Computed values

Formula & Space group & Method & Color coordinate L* & a* value & Yellowness (b*) & Chroma (C*$_{ab}$) \\
\hline
tetragonal GaZn$_{3}$Y & I4mm & DFT-r2SCAN & 75 & 1 & 0.00 & 1 \\
orthorhombic AlPd$_{2}$Ca$_{2}$ & Fdd2 & DFT-r2SCAN & 83 & 0.00 & 12 & 12 \\
Ru5PdAl6 & Immm & DFT-r2SCAN & 67 & -1 & -5 & 5 \\
tetragonal Al$_{2}$Pt$_{3}$Nb & P4/mmm & DFT-r2SCAN & 77 & -1 & 2 & 3 \\
hexagonal Ag$_{2}$CuMg$_{3}$Y$_{3}$ & P$\bar{6}$2m & DFT-r2SCAN & 85 & 0.00 & 8 & 8 \\
BaZnGa & C2/m & DFT-r2SCAN & 74 & -1 & 1 & 1 \\
tetragonal Al$_{3}$InAu$_{4}$La$_{2}$ & P$\bar{4}$m2 & DFT-r2SCAN & 80 & -5 & 11 & 12 \\
RhSi & Pnma & DFT-r2SCAN & 72 & 0.00 & -6 & 6 \\
cubic Zn$_{2}$Ru$_{3}$La$_{5}$ & I2$_{1}$3 & DFT-r2SCAN & 80 & -1 & 0.00 & 1 \\
tetragonal GaAu$_{2}$Sc$_{2}$ & P4/mbm & DFT-r2SCAN & 78 & 2 & -2 & 3 \\
LaPdBi2 & P4/nmm & r2SCAN+rVV10 & 74 & 1 & 2 & 2 \\
La2AsBr2 & P-3m1 & r2SCAN+rVV10 & 48 & -2 & -14 & 14 \\
tetragonal CuTaGe$_{2}$ & P4/nmm & DFT-r2SCAN & 79 & 1 & 1 & 1 \\
rhombohedral AlTi$_{2}$N & R$\bar{3}$m & DFT-r2SCAN & 77 & -1 & -2 & 2 \\
Ti5Zn4Ga & P4/mmm & DFT-r2SCAN & 76 & 1 & 1 & 2 \\
monoclinic PdMg$_{4}$Sb & C2/c & DFT-r2SCAN & 82 & 1 & 0.00 & 1 \\
tetragonal Sc$_{5}$BS$_{4}$ & I4/m & DFT-r2SCAN & 64 & 1 & 6 & 6 \\
orthorhombic CrNaAsO & Pmma & DFT-r2SCAN & 62 & 0.00 & -4 & 4 \\
orthorhombic Ir$_{2}$Rh$_{3}$Ba$_{2}$B$_{4}$ & Fmmm & DFT-r2SCAN & 73 & -1 & 5 & 5 \\
tetragonal RhLaCa$_{2}$Ba & P4/mmm & DFT-r2SCAN & 75 & 2 & -1 & 2 \\
orthorhombic InAu$_{3}$Pd & Cmcm & DFT-r2SCAN & 80 & 8 & 6 & 10 \\
orthorhombic Sn$_{5}$La$_{2}$ & Cmmm & DFT-r2SCAN & 83 & 2 & 1 & 2 \\
Pd6Zn2As & P42/mnm & DFT-r2SCAN & 80 & 0.00 & 4 & 4 \\
tetragonal PdIr$_{2}$Sc$_{3}$ & P4/mmm & DFT-r2SCAN & 76 & 4 & 17 & 17 \\